Calculated properties

1. monoanion [MoCl(OH)4(H2O)]⁻ in water solution, distorted octahedral, triplet: B3LYP-D4/C-PCM with no outer waters bond length from Mo to Cl 2.505 Å, shortest bond length from Mo to hydroxide 1.931 Å, longest bond length from Mo to hydroxide 2.032 Å, bond length from Mo to water 2.349 Å
2. [MoCl(OH)(H2O)4]+ in water, octahedral, quartet: B3LYP-D4/C-PCM with no outer waters bond length from Mo to Cl 2.423 Å, bond length from Mo to hydroxide 2.006 Å, shortest bond length from Mo to water 2.173 Å, longest bond length from Mo to water 2.234 Å